First-principles data

formula  symmetry  theory  excess of the least direct gap over the band gap by DD-r2SCANH [eV]
Zn2SnGeN4  Pc, monoclinic  DD-r2SCANH with spin-orbit coupling  0.00
CuBeAlSiPN5  C222_1, orthorhombic  DD-r2SCANH with spin-orbit coupling  0.31
Y2TaO4(PO4)  I-4m2, tetragonal  DD-r2SCANH with spin-orbit coupling  0.00
Ca2BN2H  P4/nmm, tetragonal  DD-r2SCANH  0.00
YBi2ScO8  C2/c  DD-r2SCANH with spin-orbit coupling  0.02
ordered Hg0.5Zn0.5Se  I-42d, tetragonal  DD-r2SCANH with spin-orbit coupling  0.00
ordered Sc0.25Ga0.75N  Cm, monoclinic  DD-r2SCANH with spin-orbit coupling  0.05
Ba2CaH6  Fm-3m, cubic  DD-r2SCANH with spin-orbit coupling  0.09
InGeSiAs  I2_12_12_1, orthorhombic  DD-r2SCANH with spin-orbit coupling  0.00
Li4Mg2SiTe2  P-3m1, trigonal  DD-r2SCANH with spin-orbit coupling  1.14
CuCdGaS3  Cm, monoclinic  DD-r2SCANH with spin-orbit coupling  0.00
ScInSe3  Cmc2_1, orthorhombic  DD-r2SCANH with spin-orbit coupling  0.13
Zn2SF2  P4_2/nmc, tetragonal  DD-r2SCANH with spin-orbit coupling  0.17
W2MoS6  Cmcm, orthorhombic  DD-r2SCANH with spin-orbit coupling  0.00
Na3Al2V3O12  Ia-3d, cubic  DD-r2SCANH  0.02
Be4Ga5Al3O16  P-1, triclinic  DD-r2SCANH with spin-orbit coupling  0.05